Simulation summary

[r2SCAN] Y6MgSn2S14 (P3, #143): volume = 22.1 Å³/atom
[r2SCAN] Ta2P (Pnnm, #58): volume = 15.8 Å³/atom
[r²SCAN+rVV10] Na4Y3PuSe8 (R-3m): volume = 25.5 Å³/atom
[r2SCAN] Mn4CoPt15 (P4/mmm): volume = 14.8 Å³/atom